Simulation summary

[TeCl$_{2}$(OH)$_{2}$(H$_{2}$O)] dissolved in water, distorted square pyramidal, S = 0
functional: B3LYP-D4/C-PCM with no outer waters
shortest bond length from Te to Cl: 2.497 Å
longest bond length from Te to Cl: 2.568 Å
shortest bond length from Te to hydroxide: 1.966 Å
longest bond length from Te to hydroxide: 1.983 Å
bond length from Te to water: 2.627 Å